Calculated properties

Task: estimate the r²SCAN with semicore states result for a Zn atom (bonded to 4 O at 1.97 to 2.01 Å) in amorphous In-Ga-Zn-O (In:Ga:Zn = 5:1:3) (defect-free quenched configuration #2) (remark: such values missed their lab check; a learned potential made the glass).
Answer: nuclear quadrupole coupling constant C_Q of ⁶⁷Zn 21.0 MHz

Task: estimate the r2SCAN result for a Zn atom (bonded to 4 O at 1.94 to 2.02 Å) (the higher in coupling of 2 such) in InGaZnO₄ (amorphous, low density, 5.53 g/cm³) (defect-free quenched configuration #7) (remark: such values missed their lab check; a learned potential made the glass).
Answer: nuclear quadrupole coupling constant C_Q of ⁶⁷Zn 22.7 MHz and electric field gradient asymmetry parameter 0.33

Q: What does LAK on r²SCAN geometries give for a Zn atom (bonded to 4 O; 2.41 Å from the defect) at interstitial H (charge -1; as a hydroxyl; nearest metals Zn at 2.4 Å, Zn at 2.5 Å, In at 2.7 Å, Zn at 2.9 Å and Zn at 3.3 Å) in amorphous In-Ga-Zn oxide (In:Ga:Zn = 5:1:6) (remark: such values missed their lab check; a learned potential made the glass; it may ionize in a larger cell; metals trap two of the electrons, and in HSE06 such forms are almost never as stable as charge +1)?
A: The nuclear quadrupole coupling constant C_Q of ⁶⁷Zn is 18.3 MHz.

Task: estimate the LAK on r²SCAN geometries result for a Zn atom (bonded to 4 O; 3.80 Å from the defect) at an O vacancy (charge 0; the missing O was bonded to 1 In and 3 Zn; nearest metals Zn at 1.7 Å, In at 1.9 Å, Zn at 2.1 Å, Zn at 2.4 Å and Zn at 3.2 Å) in amorphous oxide of In and Zn in the atomic ratio 1:3 (remark: such values missed their lab check; a learned potential made the glass; it may ionize in a larger cell; the sign means little, as η is near 1).
Answer: nuclear quadrupole coupling constant C_Q of ⁶⁷Zn 14.4 MHz

Q: What does HSE06 on r²SCAN geometries give for a Zn atom (bonded to 5 O; 3.54 Å from the defect) at an O vacancy (charge 0; the missing O was bonded to 1 In, 1 Ga and 2 Zn; nearest metals Ga at 1.7 Å, Zn at 1.7 Å, Zn at 1.9 Å, In at 2.8 Å and Ga at 3.5 Å) in amorphous In-Ga-Zn-O (In:Ga:Zn = 1:3:6) (remark: such values missed their lab check; a learned potential made the glass)?
A: The nuclear quadrupole coupling constant C_Q of ⁶⁷Zn is -14.7 MHz.

Q: What does r2SCAN give for a Zn atom (bonded to 4 O and 1 H; to 4 O without the defect; 1.91 Å from the defect) at interstitial H (charge -1; as H on metal; nearest metals Zn at 1.7 Å, Zn at 1.9 Å, Zn at 2.3 Å, Zn at 2.6 Å and Zn at 3.1 Å) in amorphous oxide of In and Zn in the atomic ratio 1:5 (remark: such values missed their lab check; a learned potential made the glass; usually not the lowest form at this charge)?
A: The nuclear quadrupole coupling constant C_Q of ⁶⁷Zn is -21.1 MHz and the electric field gradient asymmetry parameter is 0.73.

Q: What does LAK on r²SCAN geometries give for a Zn atom (bonded to 4 O; 2.59 Å from the defect) at interstitial H (charge +1; as a hydroxyl; nearest metals Zn at 2.3 Å, In at 2.5 Å, Zn at 2.6 Å, In at 2.7 Å and Zn at 3.2 Å) in amorphous In-Ga-Zn oxide (In:Ga:Zn = 1:1:2) (remark: such values missed their lab check; a learned potential made the glass; the sign means little, as η is near 1)?
A: The nuclear quadrupole coupling constant C_Q of ⁶⁷Zn is 20.7 MHz.

Task: estimate the HSE06 on r²SCAN geometries result for a Zn atom (bonded to 4 O; 3.13 Å from the defect) at interstitial H (charge +1; as a hydroxyl; nearest metals Zn at 2.4 Å, Ga at 2.5 Å, Zn at 2.7 Å, Zn at 2.7 Å and Zn at 2.7 Å) in amorphous In-Ga-Zn-O (In:Ga:Zn = 1:1:4) (remark: such values missed their lab check; a learned potential made the glass; includes a lasting rearrangement of the glass).
Answer: nuclear quadrupole coupling constant C_Q of ⁶⁷Zn 32.8 MHz

Q: What does LAK on r²SCAN geometries give for a Zn atom (bonded to 5 O at 1.95 to 2.31 Å) in amorphous oxide of Ga and Zn in the atomic ratio 1:5 (defect-free quenched configuration #2) (remark: such values missed their lab check; a learned potential made the glass; the sign means little, as η is near 1)?
A: The nuclear quadrupole coupling constant C_Q of ⁶⁷Zn is -14.1 MHz.